formula	symmetry	theory	result
USnO	P4/nmm	DFT-r2SCAN	U atomic magnetic moment μ(U) 2.10 μ_B; O atomic magnetic moment μ(O) -0.05 μ_B
Ta2Ir3B5	Imm2	DFT-r2SCAN	mean Bader basin volume V_Bader of Ta 11.3 Å³; mean Bader basin volume V_Bader of Ir 16.8 Å³; mean Bader basin volume V_Bader of B 7.3 Å³
Ti3MoNi	Cmcm	DFT-r2SCAN	reflectivity (450 nm) 59 %; reflectivity (550 nm) 60 %; reflectivity (633 nm) 63 %; reflectivity (650 nm) 63 %
SrFe4O8	P-1	DFT-HSE06	computed direct band gap 1.86 eV
Zr6MnGe2	P-62m	DFT-r2SCAN	per-atom electron population of the occupied Ge(4p) states 3.2; centre of gravity of the occupied Ge 4p states with respect to the Fermi energy -2.56 eV
BiCuRuO5	C2/c	r2SCAN+U	bismuth electric field gradient (V_zz) -44.3 ×10²¹ V/m²; η of the EFG at Bi 0.74; abs(C_Q) for Bi 452 MHz; highest ν_NQR(Bi) 71.8 MHz; copper electric field gradient (V_zz) 5.58 ×10²¹ V/m²; η of the EFG at Cu 0.57
Ti2Co3Al	Cmmm	DFT-r2SCAN	modulus of elasticity in shear 108 GPa; modulus of elasticity in tension 267 GPa; Poisson's ratio ν 0.24; density ρ 6.53 g/cc; hydrostatic bulk modulus 172 GPa; universal anisotropy index A^U 0.04
HfFeIr	Imma	DFT-r2SCAN	magnetization M 0.87 μ_B/atom
Sc4IrAg	F-43m	DFT-r2SCAN	DOS at E_F with SOC 0.87 per eV per atom
IrSbP	P2_1/c	DFT-r2SCAN	electron effective mass m_n* (density of states) 2.4 m₀; CB effective density of states at 300 K 9.4e+19 per cm³; energy of the next conduction band above the lowest one 0.00 eV; hole effective mass 0.40 m₀; hole density-of-states effective mass 1.7 m₀; 300 K effective density of valence-band states N_V 5.4e+19 per cm³
SrCaZrTiO6	F-43m	DFT-r2SCAN	density ρ 4.70 g/cc
Ni3Pt	Imm2	DFT-r2SCAN	Pt atomic magnetic moment μ(Pt) 0.34 μ_B
La2PtAs	Cmcm	r2SCAN+rVV10	unscreened free-carrier plasma energy ħω_p 3.39 eV; lowest principal unscreened plasma frequency 1.31 eV; position of the lowest plasmon resonance 11.37 eV; absorptance averaged over the solar spectrum in the opaque limit 57 %; light transmittance τ_v of a 10 nm layer 31 %; spectral width of the hyperbolic regime 0.33 eV
HfFeRhGa	F-43m	DFT-r2SCAN	per-atom electron population of the occupied Hf(5d) states 3.0; centre of gravity of the occupied Hf 5d states with respect to the Fermi energy -3.15 eV; per-atom electron population of the occupied Fe(3d) states 7.0; centre of gravity of the occupied Fe 3d states with respect to the Fermi energy -1.65 eV; per-atom electron population of the occupied Rh(4d) states 8.3; centre of gravity of the occupied Rh 4d states with respect to the Fermi energy -3.51 eV
Tl4Ba3O9	R3	r2SCAN shifted to the HSE06 gap	ordinary-ray index of refraction at a wavelength of 589 nm 2.64; index of refraction along c at a wavelength of 589 nm 2.82
ErMoB4	Pbam	DFT-r2SCAN	average Bader charge of Er 1.70 e; average Bader charge of Mo 0.74 e; average Bader charge of B -0.61 e
SrCoZn2Ga	P4/mmm	DFT-r2SCAN	magnetization M 0.00 μ_B/atom
Nb2IrS6	C2/m	r2SCAN+rVV10	reflectivity (450 nm) 38 %; reflectivity (550 nm) 35 %; reflectivity (633 nm) 31 %; reflectivity (650 nm) 30 %
Y(ClO4)3	P6_3/m	r2SCAN with spin–orbit coupling	spin splitting of the valence band 0.00 meV; k-linear spin-splitting coefficient of the valence band 0.00 eV Å; spin splitting Δ_CB 0.00 meV; conduction-band spin-splitting coefficient α 0.00 eV Å
CaPb4Se5	I4/mmm	r2SCAN+rVV10 shifted to the HSE06 gap	n(0) 3.69; high-frequency dielectric constant 13.6; real part of the complex refractive index at 589 nm 4.79; birefringence in the long-wavelength limit 0.266; Δn at 589 nm 0.453; absorption threshold for vertical transitions at α = 1 μm⁻¹ 1.16 eV
Ca4Al2Sn5	P2/m	DFT-r2SCAN	DOS at E_F with SOC 0.28 per eV per atom
Sr3Au3Ga8	C2/m	DFT-r2SCAN	Fermi-level DOS projected onto Sr 4d orbitals (per eV per Sr atom) 0.31; Fermi-level DOS projected onto Au 5d orbitals (per eV per Au atom) 0.087; Fermi-level DOS projected onto Ga 4s orbitals (per eV per Ga atom) 0.059; Fermi-level DOS projected onto Ga 4p orbitals (per eV per Ga atom) 0.29
K3CrRh2Se6	C2/m	DFT-r2SCAN	electron effective mass m_n* (density of states) 1.8 m₀; CB effective density of states at 300 K 6e+19 per cm³; energy separation to the next conduction band of the same spin 0.10 eV; hole effective mass 1.5 m₀; hole density-of-states effective mass 2.4 m₀; 300 K effective density of valence-band states N_V 9.3e+19 per cm³
CaIrAsO6	P-31c	DFT-r2SCAN	magnetization M 0.00 μ_B/atom